Calculated properties

With DFT-HSE06, we obtain for oxygen interstitial close to the amorphous Al2O3/amorphous InGaZn4O7 interface (4.4 Å into the amorphous Al2O3 from interface 1, bonded to 3 Al at charge +2, bonded to 4 Al at charge -2) (remark: one site in one model; a metastable level; the glass itself may hold the carrier; this method missed its lab check; includes rebonding) an unrelaxed trap level (-1 → -2, initial-state geometry) above the valence band top of amorphous InGaZn4O7 of 2.92 eV, a reorganization energy in the final charge state, q = -1 → -2 of 2.10 eV and a mass-weighted structural difference between the equilibrium geometries in charge states -1 and -2 of 8.2 amu^½ Å.